First-principles data

When the (11-20) surface of MnFeNi (space group P3m1) (6.1 Å film) is calculated with GGA-PBEsol (remark: doubtful), the density of states within about 0.2 eV of the Fermi energy is 1.609 states/eV per atom.